Computed values

Ti₂WP₂ (P4/mbm) by r²SCAN -> density of states within about 0.4 eV of the Fermi level 0.537 states/eV per atom, shear modulus (Hill average) 109.7 GPa, Young's modulus (Hill average) 275.5 GPa, elastic constant C11 330.5 GPa, elastic constant C12 102.7 GPa, elastic constant C13 133.1 GPa
In₂Si₂O₇ (C2/m), Ge_In defect, 1 in 6 by MACE-MPA-0 (machine-learned potential) -> substitution energy 1.0 eV
hR6-CaSi₂ by SCAN+rVV10 -> density of states within about 0.4 eV of the Fermi level 0.149 states/eV per atom
HfZr₆N₇ (C2/m), V_N (q = 0) defect (site 2 of 4), 28-atom cell, from the pure elements by r2SCAN+D3(BJ)-ATM+SOC (remark: doubtful: it includes the strain energy of another functional's geometry) -> defect formation energy 3.7 eV
CaRh₂GeP(100) surface (I4mm), 6.0 Å film by rVV10 (remark: doubtful) -> density of states within about 0.2 eV of the Fermi level 0.502 states/eV per atom
In2SbSe (P4/mmm), Pb substituting for In (next to 2 Sb and 4 Se), 1 in 16 by r²SCAN -> lattice constant a 4.240 Å, lattice constant c 5.955 Å, mean distance from the doped site to its 6 nearest neighbours 3.064 Å, change in volume per atom 0.917 %
Hg₃Zn₂Se₅ (Cm), Hg_Se (q = 0) defect (site 4 of 5), 30-atom cell by r²SCAN -> mean outward shift of the defect site's first shell of neighbours 0.152 Å, largest shift of a host atom 1.459 Å
Pd₄Au₃(001) surface (Immm), 9.9 Å film by EAM (force field) -> surface energy 1.6 J/m2
Ni₂InGa₂(0001) surface (P3̄m1), 9.7 Å film by LDA -> work function 4.8 eV
MnAu₃, slab cut parallel to the (100) plane, about 8 Å thick by r²SCAN -> spin polarisation near the Fermi level -29.04 %, largest spin moment on one atom 4.519 μB
GaAl₅P₄As₂ (Cm), V_As (q = 0) defect (next to 2 Al and 2 Ga), 36-atom cell, from the pure elements by PET-OMat-S (machine-learned potential) -> defect formation energy 3.3 eV
CaC₄O₄(110) surface (I4₁/amd), 4.9 Å film by HSE06 -> ionization energy 7.8 eV
CuFeSb(100) surface (P4/nmm), 7.7 Å film by GGA-PBEsol -> density of states within about 0.2 eV of the Fermi level 0.661 states/eV per atom, spin polarisation near the Fermi level -21.84 %, largest spin moment on one atom 2.466 μB
Yb₈AlPt₇Bi₈ (P4̄m2), far pair by GGA-PBEsol (remark: doubtful) -> interaction energy of the pair (negative for attraction) 0.068 eV
tetragonal SrTiO₃ (I4/mcm), H_Ti defect, 1 in 8 by PBEsol+SOC (remark: doubtful: the moment doesn't fit the electron count, so bands are partly filled on this k-mesh) -> net spin moment of the cell 1.659 μB, largest spin moment on one atom 0.224 μB, largest orbital moment on one atom, in size 0.002 μB
CaYPd₄In₂ (P6̄m2), Ba_Ca defect, 1 in 4 by HSE06 -> density of states within about 0.4 eV of the Fermi level 0.417 states/eV per atom
IrRhAl₄ (C2/m) by HSE06 -> computed band gap 0.0 eV
Zr2TiMnS6 (R3), neutral Mn-on-Zr antisite (site 1 of 2), 30-atom cell, from the pure elements by GGA-PBEsol -> defect formation energy 2.9 eV
hexagonal VB₂, Cᵢ (q = 0) defect, 24-atom cell, B-rich by rSCAN (remark: doubtful: it includes the strain energy of another functional's geometry) -> defect formation energy 6.1 eV
AgAlSSe (I2₁2₁2₁) by r2SCAN+D3(BJ) -> computed widest gap near the Fermi level 2.142 eV, computed gap between filled and empty levels 2.142 eV
ZnMoO₄ (P2/c), H_O defect (2-fold site), 1 in 16 by BEEF-vdW -> net spin moment of the cell 1 μB, largest spin moment on one atom 0.762 μB
KGdS₂ (R3̄m) by PBEsol+U -> largest spin moment on one atom 7.016 μB
TiV5 (Cmmm), (100) surface, 8.6 Å film by rVV10 -> density of states within about 0.2 eV of the Fermi level 1.658 states/eV per atom
Ti₅Nb₃C₄ (Cm) by r²SCAN -> density of states within about 0.4 eV of the Fermi level 0.606 states/eV per atom
MgCdZn₂Se₄ (Cm), Sb_Se defect (next to 1 Cd, 1 Mg and 2 Zn), 1 in 16 by GGA-PBEsol (remark: doubtful: it relaxed to a cell whose proportions differ from the given one's by over 8%) -> substitution energy 2.7 eV
Ir₈Al(001) surface (I4/mmm), 3.8 Å film by r²SCAN -> density of states within about 0.2 eV of the Fermi level 1.476 states/eV per atom
MgScIr₄Ga₂ (P4/mmm), Ir_Ga (q = 0) defect (site 1 of 2), 32-atom cell, from the pure elements by MS1 (remark: doubtful: it includes the strain energy of another functional's geometry) -> defect formation energy 3.0 eV
Na4AgCl5 (R-3m), (11-20) surface, 7.9 Å film by GGA-PBEsol -> ionization energy 5.4 eV
α-Ta₅Si₃ (I4/mcm), Fe_Ta defect (site 3 of 3), 5% Fe by r²SCAN -> lattice constant a 6.520 Å, lattice constant c 11.81 Å, mean distance from the doped site to its 11 nearest neighbours 2.838 Å, change in volume per atom -0.630 %
BaCaPt(100) surface (P4/nmm), 4.7 Å film by r²SCAN (remark: doubtful) -> density of states within about 0.2 eV of the Fermi level 0.716 states/eV per atom
ellisite (Tl3AsS3) (R3m) by PET-OMAD-S (machine-learned potential) -> energy of formation -0.3 eV/atom
MnFe2PtNi2 (Pm) by GGA-PBEsol -> energy of formation 0.0 eV/atom